Formula & Symmetry & Method & Reflectivity for light of wavelength 450 nm [%] & Reflectivity for light of wavelength 550 nm [%] & Reflectivity for light of wavelength 633 nm [%] & Reflectivity for light of wavelength 650 nm [%] \\
\hline
Ir₄Cu₂B₃ & #38 & r2SCAN & 49 & 48 & 46 & 46 \\
YPt₂Ge & #63 & r2SCAN & 49 & 48 & 48 & 48 \\
RhCu5 & Cmmm & r2SCAN & 59 & 63 & 67 & 67 \\
La₂MgAg₃ & #164 & r2SCAN & 46 & 56 & 60 & 61 \\